Calculated properties

Si<sub>3</sub>GeN<sub>4</sub>O<sub>2</sub> (P1) was studied in WC (remark: doubtful: it includes the strain energy of another functional's geometry), where its E<sub>mix</sub> (ref. Ge<sub>2</sub>N<sub>2</sub>O and Si<sub>2</sub>N<sub>2</sub>O, both Cmc21) equals 1.535 meV atom⁻¹.